HfInNaF6 in No. 149, +2% biaxial strain in the (10-10) plane
functional: GGA-PBEsol
electron effective mass m*: 0.72 m0

Ta4Ir5P5 in I-4
functional: GGA-PBEsol
electron effective mass m*: 0.37 m0

LiNbPtZn in F-43m
functional: LAK
electron effective mass m*: 0.26 m0

alpha-SnS in Pnma, +1.6% biaxial strain in the (001) plane, other dimensions held
functional: r²SCAN
electron effective mass m*: 0.29 m0
lab value: unstrained SnS (orthorhombic, Pnma): electron mass 0.45 m_e (density-of-states)